| Formula | System | Method | Remark | Calculated mean energy of the minority-spin In p level in the gap (above the valence band edge) [eV] | Calculated bottom of the minority-spin In p level in the gap (above the valence band edge) [eV] | Calculated top of the minority-spin In p level in the gap (above the valence band edge) [eV] | Filling of the minority-spin In p level in the gap [%] | Share on In of the minority-spin In p level in the gap [%] |
|---|---|---|---|---|---|---|---|---|
| 3C-SiC (F-43m) with In on 1.56% of the C sites (7.6×10²⁰ cm⁻³) | periodic array of neutral dopants, at the undoped r2SCAN lattice, no spin-orbit coupling | DFT-r2SCAN | not checked against measurements | 1.63 | 1.27 | 1.89 | 67 | 31 |
| 4.5×10²⁰ cm⁻³ In-doped SiC (polytype 3C, F-43m, C-site dopant fraction 0.926%) | periodic charge-neutral doping, pristine r2SCAN lattice constants, SOC not included | LAK on r2SCAN geometries | not checked against measurements | 1.65 | 1.59 | 1.69 | 67 | 31 |